First-principles data

formula  space group  system  functional  remark  result
ordered Ba0.25Sr0.75S  P4/mmm  -  GGA-PBEsol  -  formation energy -2.17 eV per atom
RhAuGeS4  Imma  -1.5% biaxial strain in the (100) plane  HSE  -  computed band gap 1.35 eV
C18H18Cl2N2O2  P-1  -  HSE06+D3(BJ)  doubtful  mean electron effective mass 3.34 electron masses
Li2SiS2Se  Imm2  -  GGA-PBEsol  -  mean electron effective mass 0.37 electron masses